First-principles data

ordered PdGe0.5Si0.5(010) surface (Pmc21), 18.8 Å slab by r²SCAN → surface formation energy 1.6 J/m^2
Ti2PtPdSi2(100) surface (Pmn21), 7.6 Å slab by PET-OMat-S (machine-learned potential) → surface formation energy 2.1 J/m^2
B1 YN(001) surface, 17.2 Å slab by PET-MAD-S 1.6 (machine-learned potential) → surface formation energy 1.2 J/m^2
CoPd(001) surface (C2/m), 17.5 Å slab by BLYP (remark: doubtful: it includes the strain energy of another functional's geometry) → surface formation energy 1.2 J/m^2
L10 NiFe (P4/mmm), (110) surface, 10.5 Å film by GGA-PBEsol → surface formation energy 2.8 J/m^2
ordered Sc0.5Al0.5N(110) surface (P4/mmm), 8.5 Å slab by WC (remark: doubtful: it includes the strain energy of another functional's geometry) → surface formation energy 1.1 J/m^2
rutile SnO2(110) surface (P42/mnm), 10.1 Å slab by GGA-PBEsol → surface formation energy 1.2 J/m^2
δ-Al3Ni2(10-10) surface (P-3m1), 7.0 Å slab by GGA-PBE → surface formation energy 2.1 J/m^2